{"compound": "LiV3O8", "space_group": "P21/m", "method": "r2SCAN+rVV10", "ρ [g/cm3]": 3.63, "energy above the convex hull of competing phases [meV/atom]": -8, "energy of cohesion [eV per atom]": 5.81}
{"compound": "CuV2O6", "space_group": "P-1", "method": "r2SCAN+U, with HSE06's ε∞", "max. Gamma-point phonon frequency (incl. LO/TO splitting) [cm-1]": 1018, "zero-frequency birefringence": 1.286}